[DFT (LDA)] SrCa3Ir2Ag2N2 in Pmma: DOS within ~0.4 eV of EF = 0.383 states/eV per atom
[SCAN+rVV10] ZrMo2SnTe8 in P2/m, under 4 GPa: DOS within ~0.4 eV of EF = 0.559 states/eV per atom
[BEEF-vdW] IrCo2AgAl4 in C2/m, R-3m-ordered: DOS within ~0.4 eV of EF = 0.546 states/eV per atom
[DFT (LDA)] WPt2Cd in P4/mmm: DOS within ~0.4 eV of EF = 0.486 states/eV per atom
[rev-vdW-DF2] Sb3AsBi12 in R3m (remark: doubtful): DOS within ~0.4 eV of EF = 0.231 states/eV per atom
[DFT-r2SCAN] Ag12In3Bi in Im-3m: DOS within ~0.4 eV of EF = 0.296 states/eV per atom
[DFT-PBEsol] Ti3Ni4Ge2Si2 in Immm, biaxial ε∥ = +1%, (001) plane: DOS within ~0.4 eV of EF = 0.560 states/eV per atom, E_strained − E_unstrained = 2.433 meV per atom, half-trace of the in-plane stress tensor (compression negative) = 3.580 GPa
[DFT-PBEsol] IrRh2Pt12 in I4/m, under 20 GPa: DOS within ~0.4 eV of EF = 1.406 states/eV per atom
[DFT-r2SCAN] BaMgAg2Al in C2: DOS within ~0.4 eV of EF = 0.551 states/eV per atom, energy relative to the ordered I-4m2 structure = 1.352 meV per atom
[MGGAC] HfMo2CrN4 in P-6m2, P-6m2 ordering, 14% unlike pairs: DOS within ~0.4 eV of EF = 0.329 states/eV per atom, spin polarization P close to the Fermi level = 4.16 %, maximum spin magnetic moment on a single atom = 2.637 μB
[r2SCAN+rVV10] NbCu2CoAl2 in Pmma, -2% strain applied along the [010] axis: DOS within ~0.4 eV of EF = 0.518 states/eV per atom, E_strained − E_unstrained = 1.813 meV per atom, uniaxial normal stress (compression negative) = -1.984 GPa
[SOGGA] Y2BiSe in Fd-3m, in the Y2BiTe lattice: DOS within ~0.4 eV of EF = 0.453 states/eV per atom
[r2SCAN+D3(BJ)] Mo3ZrS7Te in Pm, in the Mo3VS7Te lattice: DOS within ~0.4 eV of EF = 0.331 states/eV per atom
[SOGGA] Ti2Ta2CoAl7 in Imm2, biaxial ε∥ = -1.5%, (001) plane: DOS within ~0.4 eV of EF = 0.585 states/eV per atom, spin polarization P close to the Fermi level = -2.04 %, maximum spin magnetic moment on a single atom = 0.459 μB
[DFT-r2SCAN] ThRhAs in P-43m: DOS within ~0.4 eV of EF = 0.838 states/eV per atom, energy relative to the ordered F-43m structure = 651.0 meV per atom
[HSE06+D3(BJ)] W3NbS6Te2 in Imm2, in the W3VS6Te2 lattice: DOS within ~0.4 eV of EF = 0.201 states/eV per atom